We ran HSE06 on r2SCAN geometries on an O atom (bonded to 3 In and 1 Ga; 3.35 Å from the defect) at an O vacancy holding one H (charge +1; as H on metal; the missing O was bonded to 3 In and 1 Zn; nearest metals Zn at 1.8 Å, In at 2.1 Å, In at 2.4 Å, In at 2.5 Å and Ga at 3.6 Å) in amorphous InGaZnO4 (remark: such values missed their lab check; a learned potential made the glass) and found that its quadrupole coupling C_Q of ¹⁷O is 2.07 MHz.